At the r²SCAN+rVV10 level, Cl8Ga2Pa in C2/m shows a site moments (Pa) of 0.91 μB.
According to DFT (r2SCAN), Rh5Zn in C2/m has a calculated band gap of 0.00 eV.